At the optB88-vdW//rev-vdW-DF2 level, Ir(MeCp)(chd) adsorbed on Ir(211) precovered with 7.7 NH per nm² (1.82 nm² cell, chd: 1,3-cyclohexadiene) (remark: a rough estimate, and no saddle; the path's top lies elsewhere) shows an energy required to push the molecule through the adsorbed layer, relative to the gas of 0.86 eV. At the rev-vdW-DF2 level, Ti(N(CH3)2)2Cl2 adsorbed on Al-terminated γ-TiAl(110) precovered with 3.7 N(CH3)2 per nm² (1.37 nm² cell) (remark: a rough estimate, and no saddle) shows an energy required to push the molecule through the adsorbed layer, relative to the gas of 0.74 eV. According to r2SCAN+rVV10//rev-vdW-DF2, TaCl$_{5}$ on Al$_{3}$Ta(110) with Al termination and an I precoverage of 4.3 per nm² (1.4 nm² cell) (remark: a rough estimate, and no saddle; the path's top lies elsewhere) has an energy required to push the molecule through the adsorbed layer, relative to the gas of 0.18 eV. According to r2SCAN+rVV10//rev-vdW-DF2, the MoBr$_{4}$ adsorbate on a tetragonal MoSi$_{2}$(112) slab with Si termination and a pre-existing Cl adlayer of 8.1 atoms nm⁻² (1.24 nm² cell) (remark: the layer has a lower arrangement that the search missed; may include a further rebuilding of the surface; a rough estimate, and no saddle) has an energy required to push the molecule through the adsorbed layer, relative to the gas of 0.70 eV.